Simulation summary

Crystal & Symmetry & System & Method & Phonon thermal conductivity along c at 600 K from Boltzmann transport calculations with the HSE06 hybrid functional [W/m·K] \\
\hline
CaFe2O4-type strontium yttrate & - & temperature: 600 & HSE06 & 1.54 \\
tetragonal zirconium orthogermanate & No. 88 & temperature: 600 & HSE06 & 4.92 \\
tetragonal Cu2MgGeTe4 & No. 121 & temperature: 600 & HSE06 & 2.16 \\
Mg2Si5N8 & Cc & temperature: 600 & HSE06 & 6.58 \\